According to DFT (r2SCAN), a N interstitial in tungsten (#229) (at 1 bar N2, assuming no compound formation) (remark: this method missed its lab check on heats of solution) has a log10 of the solubility in N atoms per host atom (100 °C) of -24.3, a log10 of the solubility in N atoms per host atom (400 °C) of -15.2 and a log10 of the solubility in N atoms per host atom (800 °C) of -11.0.
According to RPBE, N bound to a monovacancy in cobalt (#194) (FM order, equilibrium vacancy population, NH3/H2 mixture at 1 bar per gas, ignoring compound formation) (remark: not checked against measurements) has a log10 of the solubility in N atoms per host atom (100 °C) of -34.6, a log10 of the solubility in N atoms per host atom (400 °C) of -18.2 and a log10 of the solubility in N atoms per host atom (800 °C) of -10.5.